{"compound": "ScAl2N3", "space_group": "Imm2", "method": "PBEsol", "lowest optical phonon at the zone centre (negative if imaginary) [cm⁻¹]": 208.0, "mean electronic relative permittivity": 5.617, "mean lattice thermal conductivity at 300 K [W/(m K)]": 72.01, "mean lattice thermal conductivity at 300 K with a single isotope of each element [W/(m K)]": 72.06, "long-wavelength refractive index (mean over directions)": 2.370}
{"compound": "paramontroseite VO2", "space_group": "Pnma", "system": "+2.4% biaxial strain in the (010) plane, other dimensions held", "method": "PBEsol", "lowest optical phonon at the zone centre (negative if imaginary) [cm⁻¹]": 58.55}